First-principles data

BaScO3 in Pm-3m was studied in r2SCAN, where its volumetric mass density equals 5.25 g/cc, its energy relative to the most stable decomposition products equals 101 meV/atom, its E_coh equals 5.96 eV/atom and its density of states at the Fermi energy equals 0.69 per eV per atom.

Within r²SCAN+rVV10, K2MgP2S6 in P21/c is found to have an incompressibility of 21 GPa.

Within r2SCAN, Er3Zn4Si4 in Immm is found to have a volume of 17.8 Å3/atom.

CsRbKSnBS5 in P-1, triclinic was studied in r²SCAN+rVV10, where its net magnetization equals 0.00 μB per atom.